the gas-phase dissociation VCl3(OtBu) → VCl2(OtBu) + Cl was studied in PBE0-D3(BJ)//ωB97X-D3(BJ) (remark: not checked against measurements), where its bond dissociation energy at 0 K equals 3.11 eV.
Within HISS, substitutional W on the Ga site plus added F near the a-SiO$_2$/a-InGaZnO$_4$ heterointerface (interface model 2) (2.5 Å into the a-InGaZnO$_4$ from interface 1) (remark: one site in one model; includes a wider rearrangement of the stack; a lower state of another sort isn't counted; not checked against measurements) is found to have a binding energy (positive if bound) relative to a free F atom (Fermi level at the VBM of amorphous InGaZnO4) of 1.38 eV and a binding energy (positive if bound) relative to a free F atom (Fermi level at mid-gap of amorphous InGaZnO4) of 3.16 eV.